HSE06 run on monoclinic ZrO2 (space group P21/c), bismuth replacing zirconium (Bi(Zr)), charge 0, spin 1/2, about C1 symmetry, nucleus: Zr with 7 O at 2.05 to 2.28 Å, 3.95 Å from the atom with the most spin (remark: this charge is never the stable one; the isotropic part lacks core polarization) finished: axial ⁹¹Zr hyperfine coupling b (A∥ = a + 2b) = -1.34 MHz
r²SCAN+rVV10 run on otherwise H-terminated diamond(001)-(2×1) surface, reaction C2H4(g) → C2H4* (addition to dangling bonds; one C atom bonds to each site) at the two atoms of one dimer (bare C and bare C), 1.01 nm² simulation cell finished: C-C distance at the transition state (a bond that the reaction forms, shorter of two) = 2.22 Å, C-C distance at the transition state (a bond that the reaction forms, longer of two) = 2.33 Å, lower bound on the transition state's imaginary frequency = 821 cm-1
rev-vdW-DF2 run on Mo/H/Si(100)-(2×1) (single Mo adatom, one H per dimer atom), reacted surface configurations included (remark: the same calculation in r2SCAN+rVV10 missed its lab check; an atom lies within the surface; it reacts with the surface, and a lower structure may well be missing) finished: binding energy against the free atom (positive if bound) = 4.13 eV
r²SCAN+rVV10 run on vacancy-compensated Sc-doped Pca2₁ Hf0.5Zr0.5O2, Sc on 12.5% of cation sites and vacancies on 3.12% of O sites, film orientation (001), biaxial strain 0%, one Hf14Zr14Sc4O62 SQS, switching path: uniform, polar ↔ spacer layer swap finished: volume per cation site (at the transition state) = 33.43 Å³, calculated band gap (at the transition state) = 4.28 eV
r2SCAN run on amorphous Ru50Ti50 with one Ti atom replaced by Sb, mean across local environments, one per site (remark: this method missed its lab check; a learned potential made the glass; only 1 site gave a value; sites were chosen for an easy hop of the host's atom) finished: activation energy of the vacancy hop relative to Ti's own (barrier difference less binding) = -0.61 eV
r2SCAN run on amorphous In-Ga-Zn oxide (In:Ga:Zn = 1:3:6), Zn atom (bonded to 4 O; 3.48 Å from the defect) at an O vacancy (charge +2; the missing O was bonded to 1 In, 1 Ga and 2 Zn; nearest metals Ga at 2.2 Å, Zn at 2.2 Å, Zn at 2.3 Å, In at 2.5 Å and Zn at 2.9 Å) (remark: not checked against measurements; a learned potential made the glass; without the cell's charged background, about 0.2 eV higher per unit of positive charge; with the core hole its sign may differ) finished: initial-state Zn 1s binding-energy shift (relative to its element's mean in the defect-free film) = 0.39 eV, initial-state Zn 1s binding-energy shift (relative to the same atom without the defect) = 0.23 eV
PBE0-D3(BJ) on r²SCAN+rVV10 geometries run on porous organosilica glass (SiCOH) with Me/Si = 2/3 (simulation cell: Si27C18O45H54), reaction Si-CH3 + CH3OH → Si-OCH3 + CH4 of one molecule with one Si-CH3 bond, search over bonds of this kind, lowest result (remark: the same calculation in r2SCAN+rVV10 missed its lab check on reaction energies; the glass is a bond-switching model) finished: reaction energy (from the free gas and the empty glass, with the by-product removed to the gas, negative if favourable) = -1.18 eV
harmonic transition-state theory on optB88-vdW//rev-vdW-DF2 run on the reaction Co(iPr-amd)2* → Co(CH3CH(CH3)NC(CH2)NCH(CH3)CH3)(iPr-amd)* + H* on Si-terminated CoSi2(111) precovered with 0.7 iPr-amd per nm², 1.49 nm² cell, iPr-amd: N,N'-diisopropylacetamidinate (remark: the same calculation in rev-vdW-DF2 missed its lab check on clean surfaces' barriers; the barrier may be far too high, as the path may not begin at the reactant's lowest pose; may be too fast, as any rise to the separated fragments isn't counted) finished: log10 of the forward rate constant in s⁻¹ (200 °C) = 2.4, log10 of the forward rate constant in s⁻¹ (300 °C) = 5.1, log10 of the forward rate constant in s⁻¹ (400 °C) = 7.0, log10 of the reaction probability per collision from the gas (300 °C, if the layer doesn't block it) = -2.7